Within r2SCAN meta-GGA, an O atom (bonded to 3 Ga; 3.91 Å from the defect) at an O vacancy (charge +2; the missing O was bonded to 1 In and 2 Ga; nearest metals Ga at 2.2 Å, Ga at 2.4 Å, Ga at 2.8 Å, Ga at 2.8 Å and In at 2.9 Å) in amorphous In-Ga mixed oxide with a molar In-to-Ga ratio of 1:5 (remark: such values missed their lab check; a learned potential made the glass; the sign means little, as η is near 1) is found to have a quadrupole coupling C_Q of ¹⁷O of 4.84 MHz and a field-gradient asymmetry η of 0.91.

An O atom (bonded to 3 Ga at 1.89 to 1.94 Å) (the lower in coupling of 2 such) in amorphous Ga-Zn mixed oxide with a molar Ga-to-Zn ratio of 5:1 (defect-free, quenched sample 6) was studied in HSE06 on r²SCAN geometries (remark: such values missed their lab check; a learned potential made the glass), where its quadrupole coupling C_Q of ¹⁷O equals 4.66 MHz.

Within r2SCAN meta-GGA, an O atom (bonded to 1 In and 3 Zn; 3.04 Å from the defect) at interstitial H (charge -1; as H on metal; nearest metals Zn at 1.5 Å, Zn at 1.8 Å, Zn at 2.1 Å, Zn at 2.7 Å and Zn at 3.1 Å) in amorphous In-Zn mixed oxide with a molar In-to-Zn ratio of 1:3 (remark: such values missed their lab check; a learned potential made the glass; usually not the lowest form at this charge) is found to have a quadrupole coupling C_Q of ¹⁷O of 2.94 MHz and a field-gradient asymmetry η of 0.60.

An O atom (bonded to 2 In, 1 Ga and 1 Zn at 1.85 to 2.33 Å) in amorphous 1:2:1 indium-gallium-zinc oxide (defect-free, quenched sample 8) was studied in r2SCAN meta-GGA (remark: such values missed their lab check; a learned potential made the glass; the sign means little, as η is near 1), where its quadrupole coupling C_Q of ¹⁷O equals -2.05 MHz and its field-gradient asymmetry η equals 0.95.

Within HSE06 on r²SCAN geometries, an O atom (bonded to 4 In; 3.00 Å from the defect) at an O vacancy holding one H (charge -1; as H on metal; the missing O was bonded to 2 In, 1 Ga and 1 Zn; nearest metals Zn at 2.0 Å, Ga at 2.1 Å, In at 2.3 Å, In at 2.5 Å and In at 3.2 Å) in amorphous 3:1:1 indium-gallium-zinc oxide (remark: such values missed their lab check; a learned potential made the glass; it may ionize in a larger cell; metals trap two of the electrons, and in HSE06 such forms are almost never as stable as charge +1) is found to have a quadrupole coupling C_Q of ¹⁷O of 3.06 MHz.

Within r2SCAN meta-GGA, an O atom (bonded to 4 Zn; 3.44 Å from the defect) at an O vacancy holding one H (charge +1; as H on metal; the missing O was bonded to 4 Zn; nearest metals Zn at 1.7 Å, Zn at 2.0 Å, Zn at 2.2 Å, Zn at 2.7 Å and Zn at 3.2 Å) in amorphous Ga-Zn mixed oxide with a molar Ga-to-Zn ratio of 1:2 (remark: such values missed their lab check; a learned potential made the glass) is found to have a quadrupole coupling C_Q of ¹⁷O of 1.88 MHz and a field-gradient asymmetry η of 0.16.

An O atom (bonded to 4 In; 3.70 Å from the defect) at an O vacancy holding two H (charge +2; as one H on metal and a hydroxyl; the missing O was bonded to 2 In and 1 Ga; nearest metals Ga at 1.9 Å, In at 2.2 Å, In at 2.2 Å, In at 3.4 Å and In at 3.7 Å) in amorphous In-Ga oxide (In:Ga = 2:1) was studied in LAK on r²SCAN geometries (remark: such values missed their lab check; a learned potential made the glass), where its quadrupole coupling C_Q of ¹⁷O equals 2.54 MHz.

Within LAK on r²SCAN geometries, an O atom (bonded to 2 In and 1 Ga; 3.24 Å from the defect) at interstitial H (charge -1; as H on metal; nearest metals Ga at 1.7 Å, Ga at 1.8 Å, Ga at 2.6 Å, Zn at 2.7 Å and In at 3.1 Å) in amorphous 1:4:1 indium-gallium-zinc oxide (remark: such values missed their lab check; a learned potential made the glass; usually not the lowest form at this charge; the sign means little, as η is near 1) is found to have a quadrupole coupling C_Q of ¹⁷O of -5.21 MHz.

An O atom (bonded to 1 Ga and 3 Zn; 2.82 Å from the defect) at an O vacancy holding one H (charge +1; as H on metal; the missing O was bonded to 2 Ga and 1 Zn; nearest metals Ga at 1.7 Å, Zn at 2.0 Å, Ga at 2.9 Å, Zn at 3.1 Å and Ga at 3.4 Å) in amorphous Ga-Zn oxide (Ga:Zn = 1:5) was studied in HSE06 on r²SCAN geometries (remark: such values missed their lab check; a learned potential made the glass), where its quadrupole coupling C_Q of ¹⁷O equals -3.49 MHz.

Within r2SCAN meta-GGA, an O atom (bonded to 1 In and 3 Zn; 3.76 Å from the defect) at an O vacancy (charge +2; the missing O was bonded to 3 In and 1 Zn; nearest metals In at 2.3 Å, In at 2.4 Å, In at 2.7 Å, Zn at 2.8 Å and Zn at 3.2 Å) in amorphous In-Zn mixed oxide with a molar In-to-Zn ratio of 1:5 (remark: such values missed their lab check; a learned potential made the glass) is found to have a quadrupole coupling C_Q of ¹⁷O of 2.88 MHz and a field-gradient asymmetry η of 0.59.

Within LAK on r²SCAN geometries, an O atom (bonded to 1 In and 2 Ga; 3.77 Å from the defect) at interstitial H (charge +1; as a hydroxyl; nearest metals Ga at 2.4 Å, Ga at 2.5 Å, Ga at 2.9 Å, Ga at 2.9 Å and In at 3.4 Å) in amorphous 2:3:1 indium-gallium-zinc oxide (remark: such values missed their lab check; a learned potential made the glass) is found to have a quadrupole coupling C_Q of ¹⁷O of 5.29 MHz.

An O atom (bonded to 3 Ga; 3.03 Å from the defect) at interstitial H (charge -1; as a hydroxyl; nearest metals Ga at 2.4 Å, Ga at 2.5 Å, Ga at 2.6 Å, Ga at 2.8 Å and Zn at 3.0 Å) in amorphous Ga-Zn mixed oxide with a molar Ga-to-Zn ratio of 2:1 was studied in r2SCAN meta-GGA (remark: such values missed their lab check; a learned potential made the glass; metals trap two of the electrons; includes a lasting rearrangement of the glass), where its quadrupole coupling C_Q of ¹⁷O equals 5.85 MHz and its field-gradient asymmetry η equals 0.18.

Within LAK on r²SCAN geometries, an O atom (bonded to 2 In and 1 Zn; 3.29 Å from the defect) at an O vacancy (charge 0; the missing O was bonded to 3 In; nearest metals In at 1.7 Å, In at 2.1 Å, In at 2.5 Å, In at 3.1 Å and In at 3.1 Å) in amorphous In-Ga-Zn oxide (In:Ga:Zn = 4:1:1) (remark: such values missed their lab check; a learned potential made the glass; it may ionize in a larger cell) is found to have a quadrupole coupling C_Q of ¹⁷O of 4.05 MHz.

An O atom (bonded to 1 In and 3 Zn; 4.00 Å from the defect) at an O vacancy with one H 4.2 Å away (charge -1; as H on metal; the missing O was bonded to 2 In and 2 Zn; the metals nearest to the vacant site are In at 1.6 Å, Zn at 2.0 Å, Zn at 2.5 Å, In at 3.1 Å and Zn at 3.3 Å) in amorphous In-Zn mixed oxide with a molar In-to-Zn ratio of 1:2 was studied in LAK on r²SCAN geometries (remark: such values missed their lab check; a learned potential made the glass; it may ionize in a larger cell; metals trap two of the electrons, and in HSE06 such forms are almost never as stable as charge +1), where its quadrupole coupling C_Q of ¹⁷O equals -0.98 MHz.

Within HSE06 on r²SCAN geometries, an O atom (bonded to 3 In; 2.61 Å from the defect) at an O vacancy with one H 2.5 Å away (charge -1; as H on metal; the missing O was bonded to 3 In and 1 Ga; the metals nearest to the vacant site are Ga at 1.6 Å, In at 2.1 Å, In at 2.2 Å, In at 2.4 Å and In at 3.6 Å) in amorphous 10:1:1 indium-gallium-zinc oxide (remark: such values missed their lab check; a learned potential made the glass; the structure isn't a minimum in HSE06; metals trap two of the electrons, and in HSE06 such forms are almost never as stable as charge +1) is found to have a quadrupole coupling C_Q of ¹⁷O of 6.19 MHz.

An O atom (bonded to 1 In and 2 Ga; to 2 In and 2 Ga without the defect; 2.62 Å from the defect) at interstitial H (charge +1; as a hydroxyl; nearest metals Ga at 2.5 Å, In at 2.5 Å, Ga at 2.7 Å, In at 2.7 Å and Ga at 3.0 Å) in amorphous In-Ga mixed oxide with a molar In-to-Ga ratio of 3:1 was studied in HSE06 on r²SCAN geometries (remark: such values missed their lab check; a learned potential made the glass; includes a lasting rearrangement of the glass), where its quadrupole coupling C_Q of ¹⁷O equals 4.41 MHz.

An O atom (bonded to 1 In and 2 Ga; 2.61 Å from the defect) at interstitial H (charge +1; as a hydroxyl; nearest metals Ga at 2.4 Å, Zn at 2.5 Å, Ga at 3.2 Å, Ga at 3.3 Å and In at 3.4 Å) in InGaZnO4 (amorphous, quench rate = 270 K/ps) was studied in HSE06 on r²SCAN geometries (remark: such values missed their lab check; a learned potential made the glass), where its quadrupole coupling C_Q of ¹⁷O equals 5.15 MHz.

An O atom (bonded to 1 In, 1 Ga and 2 Zn; 2.80 Å from the defect) at an O vacancy (charge +2; the missing O was bonded to 2 Ga and 1 Zn; nearest metals Ga at 1.4 Å, Zn at 2.2 Å, Ga at 2.5 Å, Zn at 2.7 Å and Zn at 2.8 Å) in amorphous 2:1:3 indium-gallium-zinc oxide was studied in HSE06 on r²SCAN geometries (remark: such values missed their lab check; a learned potential made the glass; includes a lasting rearrangement of the glass), where its quadrupole coupling C_Q of ¹⁷O equals -3.39 MHz.

An O atom (bonded to 4 In; 3.61 Å from the defect) at interstitial H (charge -1; as H on metal; nearest metals In at 1.9 Å, In at 1.9 Å, Zn at 2.3 Å, In at 2.7 Å and Ga at 3.3 Å) in amorphous 3:2:1 indium-gallium-zinc oxide was studied in LAK on r²SCAN geometries (remark: such values missed their lab check; a learned potential made the glass; usually not the lowest form at this charge), where its quadrupole coupling C_Q of ¹⁷O equals 0.81 MHz.

An O atom (bonded to 1 In and 2 Ga at 1.84 to 2.05 Å) in amorphous In-Ga mixed oxide with a molar In-to-Ga ratio of 1:2 (defect-free, quenched sample 6) was studied in r2SCAN meta-GGA (remark: such values missed their lab check; a learned potential made the glass), where its quadrupole coupling C_Q of ¹⁷O equals 5.13 MHz and its field-gradient asymmetry η equals 0.60.

An O atom (bonded to 3 In and 1 Zn; 3.31 Å from the defect) at interstitial H (charge -1; as H on metal; nearest metals Zn at 1.6 Å, In at 1.9 Å, Ga at 3.4 Å, Zn at 3.5 Å and Zn at 3.5 Å) in amorphous 2:1:2 indium-gallium-zinc oxide was studied in HSE06 on r²SCAN geometries (remark: such values missed their lab check; a learned potential made the glass; usually not the lowest form at this charge), where its quadrupole coupling C_Q of ¹⁷O equals -2.89 MHz.

Within r2SCAN meta-GGA, an O atom (bonded to 2 In and 1 Ga; 2.78 Å from the defect) at an O vacancy with one H 2.0 Å away (charge -1; as H on metal; the missing O was bonded to 3 In; the metals nearest to the vacant site are In at 1.7 Å, In at 1.7 Å, In at 2.2 Å, Ga at 3.6 Å and Ga at 3.6 Å) in amorphous 3:1:2 indium-gallium-zinc oxide (remark: such values missed their lab check; a learned potential made the glass; metals trap two of the electrons, and in HSE06 such forms are almost never as stable as charge +1) is found to have a quadrupole coupling C_Q of ¹⁷O of 4.58 MHz and a field-gradient asymmetry η of 0.51.

Within LAK on r²SCAN geometries, an O atom (bonded to 1 In, 1 Ga and 1 Zn; 3.99 Å from the defect) at interstitial H (charge -1; as H on metal; nearest metals Zn at 1.6 Å, Zn at 1.9 Å, In at 2.0 Å, Zn at 2.2 Å and In at 3.4 Å) in amorphous 5:1:6 indium-gallium-zinc oxide (remark: such values missed their lab check; a learned potential made the glass; usually not the lowest form at this charge) is found to have a quadrupole coupling C_Q of ¹⁷O of 3.96 MHz.

Within LAK on r²SCAN geometries, an O atom (bonded to 1 Ga and 3 Zn; 3.62 Å from the defect) at an O vacancy holding one H (charge -1; as H on metal; the missing O was bonded to 1 In, 1 Ga and 2 Zn; nearest metals Zn at 1.6 Å, Zn at 1.8 Å, Ga at 2.2 Å, In at 2.3 Å and Zn at 2.6 Å) in amorphous 1:3:6 indium-gallium-zinc oxide (remark: such values missed their lab check; a learned potential made the glass; it may ionize in a larger cell; metals trap two of the electrons, and in HSE06 such forms are almost never as stable as charge +1) is found to have a quadrupole coupling C_Q of ¹⁷O of 1.60 MHz.

Within HSE06 on r²SCAN geometries, an O atom (bonded to 2 In and 2 Zn; 3.20 Å from the defect) at an O vacancy (charge 0; the missing O was bonded to 2 In and 2 Zn; nearest metals In at 1.4 Å, Zn at 1.7 Å, In at 2.6 Å, Zn at 2.7 Å and Zn at 3.0 Å) in amorphous In-Zn mixed oxide with a molar In-to-Zn ratio of 1:1 (remark: such values missed their lab check; a learned potential made the glass; it may ionize in a larger cell) is found to have a quadrupole coupling C_Q of ¹⁷O of -2.69 MHz.

An O atom (bonded to 3 In and 2 Zn; 2.76 Å from the defect) at an O vacancy holding one H (charge +1; as H on metal; the missing O was bonded to 3 In; nearest metals In at 2.0 Å, In at 2.3 Å, In at 2.4 Å, In at 3.1 Å and In at 3.2 Å) in amorphous In-Zn mixed oxide with a molar In-to-Zn ratio of 2:1 was studied in HSE06 on r²SCAN geometries (remark: such values missed their lab check; a learned potential made the glass; the structure isn't a minimum in HSE06; the sign means little, as η is near 1), where its quadrupole coupling C_Q of ¹⁷O equals -1.62 MHz.

Within LAK on r²SCAN geometries, an O atom (bonded to 3 Ga; 3.89 Å from the defect) at interstitial H (charge -1; as a hydroxyl; nearest metals Ga at 2.4 Å, Ga at 2.4 Å, Ga at 2.6 Å, Ga at 2.6 Å and Ga at 2.6 Å) in amorphous Ga2O3 (remark: such values missed their lab check; a learned potential made the glass; metals trap two of the electrons; includes a lasting rearrangement of the glass) is found to have a quadrupole coupling C_Q of ¹⁷O of 4.65 MHz.

Within r2SCAN meta-GGA, an O atom (bonded to 2 Ga and 1 Zn; to 2 Ga and 2 Zn without the defect; 2.68 Å from the defect) at interstitial H (charge +1; as a hydroxyl; nearest metals Zn at 2.3 Å, Zn at 2.4 Å, Zn at 2.4 Å, Zn at 2.6 Å and Ga at 3.6 Å) in amorphous Ga-Zn oxide (Ga:Zn = 1:1) (remark: such values missed their lab check; a learned potential made the glass) is found to have a quadrupole coupling C_Q of ¹⁷O of 5.49 MHz and a field-gradient asymmetry η of 0.43.

Within r2SCAN meta-GGA, an O atom (bonded to 1 In and 2 Ga; 3.51 Å from the defect) at an O vacancy (charge +2; the missing O was bonded to 1 Ga and 2 Zn; nearest metals Zn at 2.4 Å, Zn at 2.5 Å, Ga at 3.0 Å, Zn at 3.1 Å and Ga at 3.3 Å) in amorphous In-Ga-Zn oxide (In:Ga:Zn = 1:1:2) (remark: such values missed their lab check; a learned potential made the glass) is found to have a quadrupole coupling C_Q of ¹⁷O of 5.51 MHz and a field-gradient asymmetry η of 0.17.

An O atom (bonded to 2 Ga and 2 Zn; 3.08 Å from the defect) at interstitial H (charge +1; as a hydroxyl; nearest metals Ga at 2.3 Å, Zn at 2.4 Å, Zn at 2.5 Å, Zn at 2.7 Å and Ga at 2.9 Å) in amorphous In-Ga-Zn oxide (In:Ga:Zn = 1:3:2) was studied in r2SCAN meta-GGA (remark: such values missed their lab check; a learned potential made the glass; includes a lasting rearrangement of the glass), where its quadrupole coupling C_Q of ¹⁷O equals -3.00 MHz and its field-gradient asymmetry η equals 0.79.

An O atom (bonded to 1 Ga and 2 Zn; to 2 Ga and 2 Zn without the defect; 2.58 Å from the defect) at an O vacancy (charge +2; the missing O was bonded to 1 In, 2 Ga and 1 Zn; nearest metals In at 1.9 Å, Ga at 2.2 Å, Zn at 2.2 Å, Ga at 2.3 Å and Zn at 2.9 Å) in amorphous In-Ga-Zn oxide (In:Ga:Zn = 2:1:1) was studied in HSE06 on r²SCAN geometries (remark: such values missed their lab check; a learned potential made the glass), where its quadrupole coupling C_Q of ¹⁷O equals 2.81 MHz.

An O atom (bonded to 4 In; 3.62 Å from the defect) at interstitial H (charge -1; as a hydroxyl; nearest metals In at 2.6 Å, In at 2.8 Å, In at 2.8 Å, In at 2.8 Å and In at 2.8 Å) in amorphous In-Zn mixed oxide with a molar In-to-Zn ratio of 5:1 was studied in HSE06 on r²SCAN geometries (remark: such values missed their lab check; a learned potential made the glass; it may ionize in a larger cell; metals trap two of the electrons, and in HSE06 such forms are almost never as stable as charge +1; includes a lasting rearrangement of the glass), where its quadrupole coupling C_Q of ¹⁷O equals 2.65 MHz.